We ran r²SCAN on InGa3Sb4 (Pmm2) and found that its calculated density is 5.547 g/cm³, its mean NN distance is 2.678 Å, its lattice constant a is 4.405 Å, its unit-cell parameter b is 8.826 Å, its c is 6.245 Å and its average distance from Sb to its 4 nearest neighbors is 2.703 Å.

We ran N12 on Hg4ZnSeTe4 (R3m) and found that its frequency of the lowest Γ-point optical mode (negative values denote imaginary frequencies) is 17.55 cm^-1.